{"compound": "(101) face of α-cristobalite SiO₂ bearing 2.4 –OSi(CH3)3 and 2.4 –OH groups per square nanometer", "system": "band of the antisymmetric deformation of CH3 bonded to Si (6 modes per cell) at the reacting site after the step O-H* + HfCl4 → O-HfCl3* + HCl, A_cell = 1.6 nm²", "method": "PBEsol", "remark": "such values missed their lab check in r2SCAN+rVV10; one of several forms of this termination; the product may have lower forms", "harmonic wavenumber (intensity-weighted mean) [cm-1]": 1375}
{"compound": "4H-silicon carbide", "space_group": "P6₃mc", "system": "defect pair of C-site S and a Si antisite on the C site (S_C–Si_C), 4H polytype, charge 0, C1 symmetry, local vibrational mode: the 2nd highest of 3, in a phonon gap", "method": "PBEsol at r2SCAN's lattice", "remark": "its lab check passed, but had no case like this", "harmonic wavenumber [cm-1]": 656}
{"compound": "otherwise H-covered Si(110)", "system": "band of the Ge-H stretch of GeH bonded to Ge and two Si (one mode per cell) at the reacting site before the step Br* + H* → HBr(g) (at two bonded surface atoms (Ge-Br and Ge-H)), 1.3 nm² cell", "method": "r2SCAN+rVV10", "harmonic wavenumber [cm-1]": 2075, "anharmonic wavenumber (Morse estimate) [cm-1]": 1995, "harmonic wavenumber with D in place of H [cm-1]": 1477}
{"compound": "clean Ru(0001)", "system": "band of the symmetric C-H stretch of CH3 bonded to three Ru (one mode per cell) at the reacting site after the step InMe3 → InMe2* + Me*, A_cell = 1.0 nm²", "method": "PBEsol", "remark": "such values missed their lab check in r2SCAN+rVV10; the product may have lower forms", "harmonic wavenumber [cm-1]": 2645}